DFT results

[r2SCAN with HSE06's shift] amorphous Si66B25Zr9 oxynitride with 17% N (remark: a learned potential made the glass): calculated Tauc gap = 4.650 eV, refractive index at 633 nm = 1.613
[r2SCAN with HSE06's shift] amorphous Al54Si46 oxide (remark: a learned potential made the glass): calculated Tauc gap = 6.286 eV, refractive index at 633 nm = 1.581
[r2SCAN with HSE06's shift] amorphous Al58Si25P17 oxide (remark: a learned potential made the glass): calculated Tauc gap = 6.356 eV, refractive index at 633 nm = 1.552
[r2SCAN with HSE06's shift] amorphous Hf58La30Si12 oxynitride with 42% N (remark: a learned potential made the glass): calculated Tauc gap = 3.531 eV, refractive index at 633 nm = 2.294
[r2SCAN with HSE06's shift] Zr-doped HfO2 glass (12 cation % Zr) (remark: a learned potential made the glass): calculated Tauc gap = 5.306 eV, refractive index at 633 nm = 2.121
[r2SCAN with HSE06's shift] Ge–Si–Te–Se glass (13 at.% Ge, 23 at.% Si, 35 at.% Te and 29 at.% Se) (remark: a learned potential made the glass; this method failed a lab check: Tauc gap, between like materials): calculated Tauc gap = 1.204 eV
[r2SCAN with HSE06's shift] Sb–Te–Se glass (42 at.% Sb, 23 at.% Te and 35 at.% Se) (remark: a learned potential made the glass; this method failed a lab check: Tauc gap, between like materials): calculated Tauc gap = 0.909 eV
[r2SCAN with HSE06's shift] Al0.49Y0.36Si0.15Ox glass (remark: a learned potential made the glass): calculated Tauc gap = 5.854 eV, refractive index at 633 nm = 1.751
[r2SCAN with HSE06's shift] Ge–Te–Se glass (26 at.% Ge, 39 at.% Te and 35 at.% Se) (remark: a learned potential made the glass; this method failed a lab check: Tauc gap, between like materials): calculated Tauc gap = 0.958 eV
[r2SCAN with HSE06's shift] amorphous Hf55Sr45 oxide (remark: a learned potential made the glass): calculated Tauc gap = 5.368 eV, refractive index at 633 nm = 1.920
[r2SCAN with HSE06's shift] Ge–Sb–Se glass (33 at.% Ge, 20 at.% Sb and 47 at.% Se) (remark: a learned potential made the glass; this method failed a lab check: Tauc gap, between like materials): calculated Tauc gap = 0.797 eV
[r2SCAN with HSE06's shift] Al-Hf-O-N glass (cation ratio Al:Hf = 80:20, N/(N+O) = 0.08) (remark: a learned potential made the glass): calculated Tauc gap = 4.983 eV, refractive index at 633 nm = 1.829
[r2SCAN with HSE06's shift] amorphous Ge14Se56Te30 (remark: a learned potential made the glass; this method failed a lab check: Tauc gap, between like materials): calculated Tauc gap = 1.146 eV
[r2SCAN with HSE06's shift] Ta0.74Hf0.2Ti0.06Ox glass (remark: a learned potential made the glass): calculated Tauc gap = 4.720 eV, refractive index at 633 nm = 2.087
[r2SCAN with HSE06's shift] Hf-doped ZrO2 glass (17 cation % Hf) (remark: a learned potential made the glass): calculated Tauc gap = 5.169 eV, refractive index at 633 nm = 2.175
[r2SCAN with HSE06's shift] Nb0.53La0.47Ox glass (remark: a learned potential made the glass): calculated Tauc gap = 4.703 eV, refractive index at 633 nm = 2.086